The band of the Si-Cl stretch of Cl bonded to Si (one mode per cell) at the reacting site before the step SiH2Cl* → SiH* + HCl(g) (at two bonded surface atoms (Ge-SiH2Cl and Ge-H)) on H/Si(110) (H-capped everywhere but the reacting site) (in-plane cell area of 1.3 nm²) was studied in PBEsol (remark: not checked against measurements), where its IR intensity per cell from the dynamic dipole normal to the surface equals 29 km/mol. The band of the bend of OH bonded to Si (mixed with the motion of the slab's own bonds; the lower in wavenumber of 2 such; one mode per cell) at the reacting site after the step O-H* + SiH2I2 → O-SiH2I* + HI on alpha-cristobalite SiO₂ (101) surface carrying 4.9 × 10¹⁴ single silanols/cm² (in-plane cell area of 1.6 nm²) was studied in rev-vdW-DF2 (remark: not checked against measurements; the product may have lower forms; less sure, as it couples to atoms that were held), where its IR intensity per cell from the dynamic dipole normal to the surface equals 3.0 km/mol.